DFT results

r2SCAN meta-GGA predicts that Ba₄RhO₆ [R3̄c, No. 167] (remark: without LO-TO splitting) has a top zone-centre optical mode of 508 cm^-1.
r2SCAN meta-GGA predicts that Sr₂FeCrAsO₃ [P4/nmm, No. 129] has a one-dimensional rms displacement of Sr atoms at 298 K of 0.078 Å, a one-dimensional rms displacement of Fe atoms at 298 K of 0.081 Å, a one-dimensional rms displacement of Cr atoms at 298 K of 0.063 Å, a one-dimensional rms displacement of As atoms at 298 K of 0.079 Å and a one-dimensional rms displacement of O atoms at 298 K of 0.087 Å.
r²SCAN+SOC gives positive charge carriers (holes) in CaYCuS₃ [Cmcm, No. 63] a thermopower S with 1e+18 carriers/cm³ at 600 K of 692 uV/K, a thermopower S with 1e+19 carriers/cm³ at 600 K of 494 uV/K, a thermopower S with 1e+20 carriers/cm³ at 600 K of 300 uV/K and a thermopower S with 1e+21 carriers/cm³ at 600 K of 129 uV/K.
r2SCAN meta-GGA gives Ba3Y(BO3)3 [R-3] (at 300 K) a median mean free path of heat-carrying phonons of 21 nm, a median vg (heat carriers) of 2.5 km s⁻¹ and a median relaxation time τ of the heat carriers of 8.2 ps.
HSE06+SOC predicts that CB electrons in Mg₂TiTa₂N₆ [C2/m, No. 12] has a thermopower S with 1e+18 carriers/cm³ at room temperature of -441 uV/K, a thermopower S with 1e+19 carriers/cm³ at room temperature of -250 uV/K, a thermopower S with 1e+20 carriers/cm³ at room temperature of -117 uV/K and a thermopower S with 1e+21 carriers/cm³ at room temperature of -47 uV/K.
r²SCAN+rVV10 predicts that La2ZnSe4 [Fd-3m] (at 300 K) has a phonon thermal conductivity of 1.6 W/(m·K), a lattice thermal conductivity κ_pure of isotopically pure material of 1.7 W/(m·K), a lattice thermal conductivity at a grain size of 100 nm of 1.2 W/(m·K), a phonon thermal diffusivity Dph of 1.2 mm²/s, a CV of 1.34 MJ/(m³ K) and a mode-heat-capacity-weighted average anharmonic linewidth as a percentage of frequency of 2.9.
r²SCAN+SOC gives CdGeN2 [I-42d] (remark: The undoped crystal's own electrons and holes change the coefficient by 10 μV/K or more up to 10¹⁸ per cm³ at 900 K, and the second set's often at heavier doping and lower temperature too. Those values hang on the gap, and on giving electrons and holes the same relaxation time. r2SCAN usually makes a gap too narrow. HSE06 gives these bands a gap of 2.03 eV) an intrinsic electrical conductivity in the a direction divided by the relaxation time at 900 K of 0.0068 ×10¹⁸ per Ω m s and an intrinsic σ/τ along c at 900 K of 0.0074 ×10¹⁸ per Ω m s.
HSE06 hybrid DFT gives Ca₅Co₂Sc₂O₁₂ [C2, No. 5] an ε_inf of 4.31, an index of refraction (n) of 2.08, a linear birefringence of 0.275, a R (below Eg) of 0.122 and an electronic polarisability of 32.0 Å³ per formula unit.